Simulation summary

* Cu substituting for Al at the coincidence interface of Al-terminated θ-CuAl2(001) with Ta-terminated WC-type TaN(0001), most stable site, one antisite atom per 1.08 nm², matched at 3:15 surface cells, rotated by 15°, TaN strained by 0.1% and -3.7%: r²SCAN (remark: an idealized interface, with no sites tried inside the TaN) d_min(Cu-Cu) from the antisite atom 2.46 Å, nearest-neighbour Cu-Al distance of the antisite atom 2.49 Å, QTAIM charge of the Cu antisite atom -0.59 e, volume of the Voronoi polyhedron around the Cu antisite atom 14.5 Å^3